Computed values

Si3GeS6Se2 [P1]
functional: DFT-r2SCAN
hole mass (harmonic mean over directions): 1.661 m_e

copper indium rhodium oxide Cu3InRh2O6 [C2/m]
functional: DFT-PBEsol
mean electron mass: 0.67 electron masses

beta-GaS [P63/mmc]
functional: TASK
computed band gap: 2.60 eV
lab value: band gap 2.5 eV

calcium copper indium sulfide CaCu2InS4 [I-42m]
functional: PET-MAD-S 1.6 (machine-learned potential)
remark: without LO-TO splitting
top optical phonon: 346 cm⁻¹